Computed values

F1 O2 Rb5 (Cmcm) was studied in r2SCAN meta-GGA, where its total magnetic moment per atom equals 0.00 μB per atom.
Within r2SCAN meta-GGA, Nb2 Ni7 (C2/m) is found to have a total magnetic moment per atom of 0.00 μB per atom.
Al15 C8 Mo1 (P3m1) was studied in r2SCAN meta-GGA, where its total magnetic moment per atom equals 0.00 μB per atom.
S2 Sc4 Tl1 (Cmcm) was studied in r2SCAN+rVV10, where its total magnetic moment per atom equals 0.00 μB per atom.